Y2PdGa (P21/m, #11); r²SCAN+SOC; density of states within about 0.4 eV of the Fermi level 0.614 states/eV per atom
AgBC4N4 (P-43m, #215), substitutional Y on the Ag site, 1 in 4; WC; net spin moment of the cell 2 μB; largest spin moment on one atom 0.408 μB
Ta16AgAu (C2/m); r2SCAN meta-GGA; volume 18 Å³/atom
Zr2Ta3Si4(010) slab (P21/c, #14), 6.8 Å film; DFT (PBEsol); surface energy 2.8 J/m2